According to HSE, zinc on the hafnium site near the interface of a-HfO2 on a-In3GaZn2O8 (at a depth of 2.5 Å in amorphous HfO2 from interface 2, 7-fold coordinated by O) (remark: one site in one model; shallow levels aren't counted; includes a wider rearrangement of the stack) has a stable charge with the Fermi level at the VBM of amorphous In3GaZn2O8 of 0.00 e and a stable charge with the Fermi level at the CBM of amorphous In3GaZn2O8 of -2 e.